When the (10-10) surface of Ho3CuSiS7 in P63 (ending in S over S and Ho) is calculated with DFT (r2SCAN), the γ_surf is 0.68 J/m2.